Within DFT (PBEsol), SnSi5Ge5C in Pm is found to have a shortest center-to-vertex distance in the Sn coordination polyhedron of 2.220 Å and a longest Sn bond length in the first coordination shell of 2.220 Å.

Zr3Sn3N8 in No. 166 (lattice fixed to that of Zr3Ge3N8) was studied in vdW-DF-cx, where its calculated lowest direct band-gap energy E_dir equals 1.901 eV.